Calculated properties

[RPBE//rev-vdW-DF2] acetylacetonate (acac) adlayer on Ni/Si-terminated NiSi(111), 1.16 nm² cell, acac: acetylacetonate (remark: not checked against measurements): average formation energy per adsorbate at a coverage of 1.7 nm⁻², relative to gas-phase CH₄, H₂O and H₂ = 5.59 eV, average formation energy per adsorbate at a coverage of 2.6 nm⁻², relative to gas-phase CH₄, H₂O and H₂ = 5.63 eV, average formation energy per adsorbate at a coverage of 4.3 nm⁻², relative to gas-phase CH₄, H₂O and H₂ = 6.78 eV
[r2SCAN] amorphous In-Ga-Zn oxide (In:Ga:Zn = 4:1:1), Zn atom (bonded to 5 O; 3.61 Å from the defect) at an O vacancy holding two H (charge 0; as two H on metals; the missing O was bonded to 2 In, 1 Ga and 1 Zn; nearest metals Ga at 2.0 Å, In at 2.4 Å, Zn at 2.4 Å, In at 2.5 Å and In at 3.2 Å) (remark: such values missed their lab check; a learned potential made the glass): ⁶⁷Zn C_Q = 31.5 MHz, η (EFG) = 0.41
[r²SCAN+rVV10] bare Ru(0001) surface, full inhibitor layer of CF3COOH (bound by CF3COOH → C2O2F3* + ½ H2), lateral cell area 1.57 nm², 6.3 molecules per square nanometre (remark: this method missed its lab check on layers' densities and losses): mean ΔEr per molecule = -1.68 eV, reaction energy for returning the most weakly bound molecule to the layer = -0.92 eV
[optB88-vdW//rev-vdW-DF2] bond cleavage in adsorbed CH₃CH yielding CH₂CH* + H* on the Mo/Si termination of tetragonal MoSi₂(110) (remark: not checked against measurements): reaction energy E_rxn, non-interacting separate adsorbates = 0.14 eV
[transition-state theory on ωB97M-V//r²SCAN+rVV10] amorphous HfO₂ surface with an OH density of 6.7 nm⁻², trimethylgallium adsorbed, 1.19 nm² supercell, gas pressure 10 Pa (remark: not checked against measurements; one patch of a glass that a learned potential made): common logarithm of the fraction of sites occupied by the intact molecule at equilibrium at 250 °C, disregarding reactions = -3.8
[transition-state theory on r²SCAN+rVV10] amorphous SiO₂ surface with an OH density of 4.1 nm⁻², reaction O-H* + RuCp2 → O-Ru(C5H5)* + CpH (RuCp2 = bis(cyclopentadienyl)ruthenium) at a full inhibitor layer of trimethoxy(propyl)silane (bound by Si(nPr)(OMe)3 + H* → SiC5H13O2* + CH4O; 2.8 per nm²), 1.45 nm² supercell, gas pressure 10 Pa (remark: not checked against measurements; from a constrained structure, not a true saddle; one patch of a glass that a learned potential made; the slab has a lower form; with estimated vibrations): lg(A/s⁻¹) for the forward reaction of the adsorbed reactant, T = 250 °C = 11.6, log10 of the forward rate constant from the adsorbed state (s⁻¹) at 250 °C = -41.2
[transition-state theory on rev-vdW-DF2//r²SCAN+rVV10] clean C54-TiSi₂(001) surface, reaction MoO2Br2 → MoO2* + Br* + Br* (in which further bonds part too), 1.57 nm² supercell, gas pressure 10 Pa (remark: this method missed its lab check on sticking probabilities; a lower path may exist; includes a rearrangement of the surface; its electronic state is in doubt; other bonds change too; the slab has a lower form): Arrhenius activation energy at 250 °C, relative to the adsorbed state = 0.15 eV, log10 of the forward rate constant from the adsorbed state (s⁻¹) at 250 °C = 11.9
[HSE06] Mg on In's site with added H near the interface of amorphous Al2O3 on bixbyite In2O3(001), 3.8 Å into the bixbyite In2O3 from interface 1 (remark: one site in one model; shallow levels aren't counted; the passivant doesn't stay bonded at the defect): stable charge state with the Fermi level at the valence band maximum of bixbyite In₂O₃ = 2 e, net charge of the most stable defect state when EF coincides with EC of bixbyite In₂O₃ = 0.00 e
[r2SCAN] Ni impurity at the Σ9 (114)[11̄0] symmetric tilt grain boundary in body-centered cubic Mo, one solute per 0.84 nm² of boundary area (remark: this method missed its lab check): ΔE_seg for the most stable segregation site, bulk Mo substitutional reference (negative = attractive) = -1.51 eV
[ωB97M-V/SMD//B3LYP-D4 with no outer waters] [MoO₂(C₄H₃O₆)(OH)(H₂O)]2- (solvent: water), distorted octahedral, singlet, ligand bound by 1 alcohol O and 1 carboxyl O, protonated at alcohol O; ligand, in any protonation state: L-tartrate: Wiberg bond order from Mo to the ligand's alcohol O = 0.71, Mo–O(carboxyl) Wiberg bond index = 0.30, Mo–O(oxo) Wiberg bond order = 1.66, Wiberg bond order of the Mo–hydroxide bond = 0.73, Mo–OH₂ bond order (Wiberg) = 0.14
[PBE0-D3(BJ)/SMD//B3LYP-D4] the aqueous cleavage of the Si-O bond of Si(OH)-O at a corner of the prism Si6O9, on the edge between its two triangles, whose other corners bear H (a cluster model of SiO2) by HF2⁻, 3 further explicit waters, etchant at 1 mol/L, associative path (remark: this method missed its lab check): ΔG‡ at 25 °C (maximum rise in G from the reactants or any prior minimum) = 65.0 kJ/mol, log₁₀(k_TST/s⁻¹) per bond (25 °C, [etchant] = 1 M) = 1.4
[scalar-relativistic PBE0] an isolated pair of neutral P and Xe atoms, lowest electronic state found, relative to the separate atoms (remark: not checked against measurements): potential energy of interaction with the atoms 3.25 Å apart = 0.150 eV, potential energy of interaction with the atoms 3.5 Å apart = 0.060 eV, potential energy of interaction with the atoms 3.75 Å apart = 0.020 eV
[r²SCAN+rVV10] AlN (wurtzite), Zn content 4.17% and V content 2.08% of cation sites, fully relaxed, single Al₄₅Zn₂VN₄₈ SQS: effective coordination number of Al = 4.0, mean bond length around Al = 1.888 Å, effective coordination number of Zn = 4.0, mean bond length around Zn = 2.020 Å, effective coordination number of V = 4.0, mean bond length around V = 1.823 Å
[HSE06] tetragonal (P42/nmc) ZrO2 with Ge on 12.5% of the cation sites, with the dopants filling adjacent cation planes in turn, normal to the polar phase's b axis, stress-free, Zr28Ge4O64 cell (remark: the same calculation in r2SCAN+rVV10 missed its lab check): average clamped static dielectric constant = 30.5, ε_min^S (static, smallest principal value) = 21.3, intermediate principal static dielectric constant (strain-clamped) = 34.6, highest principal static k value at fixed strain = 35.6
[PBEsol on r²SCAN+rVV10 geometries] (213̄0)-plane 180° domain wall of wz-Al₀.₅₄₆Sc₀.₄₅₄N, an IDB* broken by a kink at every 2.5 cells, which steps forward by shifting these kinks along, for one random draw of 216 sites with no configurational averaging (remark: not checked against measurements): domain wall energy = 179 mJ/m²
[transition-state theory on RPBE with r²SCAN+rVV10's prefactor] single Cu adatom on clean TiC(100) (remark: the same calculation in r2SCAN+rVV10 missed its lab check on barriers): Γ_hop per path in the easiest direction at 25 °C = 5.9e+07 s⁻¹, Γ_hop per path in the easiest direction at 100 °C = 3.8e+08 s⁻¹, Γ_hop per path in the easiest direction at 250 °C = 3.1e+09 s⁻¹, Γ_hop per path in the easiest direction at 400 °C = 1e+10 s⁻¹
[harmonic transition-state theory on rev-vdW-DF2] CH₃C* → CH₃* + C* on W(110) (remark: this method missed its lab check on barriers): base-10 logarithm of the forward reaction rate constant in s⁻¹ at 200 °C = -4.6, base-10 logarithm of the forward reaction rate constant in s⁻¹ at 300 °C = -1.5, base-10 logarithm of the forward reaction rate constant in s⁻¹ at 400 °C = 0.7, 300 °C reverse rate constant per site at unit coverages, log10(k/s⁻¹) = -0.9
[r²SCAN+rVV10] pristine Al(111), surface Al atom (bonded to 6 Al, and to Cl of the adsorbate; 0.4 Å above the adsorbate-free surface's top heavy atom) beside reacted SiCl4 (split into Cl3Si (on Al) and Cl (on Al)), surface concentration Γ = 0.91 nm⁻² (remark: other products may be lower): d_min(Al–Al) = 2.84 Å, d_max(Al–Al) = 2.87 Å, d(Al–Cl_ads) = 2.19 Å
[PBEsol on HSE06 geometries] 4H-SiC in P63mc, O on C's site, 4H polytype, charge +1, spin 1/2, on the hexagonal site of C, about Cs symmetry, nucleus: Si with 3 C at 1.85 Å, with the most spin: Voronoi spin population of the atom = 0.353 electrons
[PBE0-D3(BJ)//ωB97X-D3(BJ)] gaseous PH2Cl, name: chlorophosphine (remark: not checked against measurements): first adiabatic ionization energy = 9.53 eV, electron affinity (adiabatic) = 0.69 eV, vertical detachment energy (VDE) of the anion = 2.50 eV
[ωB97M-V/SMD//B3LYP-D4 with 12 explicit outer waters] the aqueous equilibrium [SiF(OH)3] + H2O ⇌ [SiF(OH)4]⁻ + H⁺ (remark: this method missed its lab check; the method's mean absolute error on like measurements is 1.6 log units): pK_a at 25 °C = 7.5, standard Gibbs free energy of reaction at 25 °C = 42.7 kJ/mol
[r²SCAN with spin–orbit coupling] indium bismuthide in P4/nmm, geometry optimized at the r²SCAN level (remark: without dispersion, so weakly bound layers or chains may lie too far apart): vF (Fermi-surface average) = 5.73 ×10⁵ m/s
[rev-vdW-DF2 on r²SCAN+rVV10 geometries] one Ru atom on free-standing monolayer 1H-MoS2 with two S vacancies, one in each face and as close as they can be, at 2% biaxial tension (remark: the same calculation in r2SCAN+rVV10 missed its lab check): −ΔE_ads at the most stable site, relative to the free atom = 5.10 eV, transition-state energy relative to the isolated atom, for passage through the sheet = -3.82 eV, relative energy of the deepest site (zero: adatom on pristine sheet) = -1.81 eV, relative energy of the pass-through transition state (zero: adatom on pristine sheet) = -0.53 eV
[optB88-vdW//rev-vdW-DF2] Al(CH₃) on Al-terminated theta-CuAl₂(001), A = 1.46 nm² (remark: not checked against measurements; the surface itself rearranges; lies above a mixture of thinner and denser layers in rev-vdW-DF2): average formation energy per adsorbate with respect to solid Al, CH₄ gas and H₂ gas, 2.7 adsorbates/nm² = -0.03 eV, average formation energy per adsorbate with respect to solid Al, CH₄ gas and H₂ gas, 4.1 adsorbates/nm² = 0.00 eV
[r²SCAN+rVV10] Ge(111), with one H on each top Ge atom, etch step (*Ge)3GeH + H2O(g) + NH3(g) → (*Ge)3Ge(OH) + H2(g) + NH3(g) (H2O replacing H, with NH3 as the proton's relay), 1.25 nm² cell (remark: its k-points omit Γ, so the gap may be too wide): energy of the highest occupied state of the initial slab, referenced to vacuum = -4.69 eV, pre-reaction lowest unoccupied energy level of the slab with respect to vacuum = -3.20 eV, top of the slab's occupied states relative to vacuum at the end of the step, with any evolved gas removed = -4.76 eV
[ωB97M-V/SMD//B3LYP-D4 with 12 explicit outer waters] aqueous half-reaction [NiF3(H2O)3] + e⁻ ⇌ [NiF3(H2O)3]⁻ (remark: the method's mean absolute error on like measurements is 0.19 V): standard reduction potential on the SHE scale = 2.67 V
[HSE06-D3(BJ)//r²SCAN+rVV10] hydrogen-passivated silicon (110) surface outside the reaction site, reaction GeH2(g) → GeH2* (addition to dangling bonds; the Ge atom bridges the two sites) at two bonded surface atoms (bare Si and bare Si), surface supercell of 1.25 nm² (remark: not checked against measurements): reaction energy relative to the separated reactants = -2.86 eV
[PBEsol on rescaled r²SCAN geometries] iridium in Fm3̄m, free-standing (111) nanofilm (thickness 3.11 nm), 14-atomic-layer-thick film (remark: this method missed its lab check on elements' work functions): work function = 5.62 eV
[r²SCAN+rVV10//rev-vdW-DF2] the reaction cyclo[CH2CH2CHCHCH2CHCHCH]* → cyclo[CCH2CH2CHCHCH2CHCH]* + H* on Rh(211) (remark: the same calculation in rev-vdW-DF2 missed its lab check; the slab's lower magnetic state isn't used): activation barrier relative to the adsorbed reactant = 0.34 eV
[r²SCAN+rVV10] amorphous Al2O3 with 7.2 OH per nm², reaction benzotriazole → C6H4N3* + H* (by N-H scission), 1.11 nm² cell (remark: this method missed its lab check on barriers; a higher saddle may lie on the way; includes a surface proton's move; one patch of a glass that a learned potential made; other bonds change too; the slab has a lower form): Ea from the adsorbed state = 0.54 eV
[scalar-relativistic r²SCAN] free pair of neutral scandium and thallium atoms, lowest-lying state found, taken as positive with the positive pole at Tl: μ(R = 1.3 Å) = -0.87 D, μ(R = 1.4 Å) = -1.34 D, μ(R = 1.5 Å) = -1.65 D, μ(R = 1.6 Å) = -1.70 D, μ(R = 1.8 Å) = -2.58 D, μ(R = 2 Å) = -2.15 D
[r²SCAN with HSE06 band edges] Al7BN8 in Cm, Mg on Al's site, an ordered alloy, on the 4b site with 4 N neighbours at a mean 1.90 Å, in the growth that favours it most, with chemical potentials relative to the elements of -0.85 eV for Mg and -2.23 eV for Al (remark: a lower state may be missing; the host itself is unstable; the chemical potentials are unsure; not checked against measurements): energy of formation for net charge -1 with the electron chemical potential at the VBM = 2.98 eV, midgap formation energy = 0.44 eV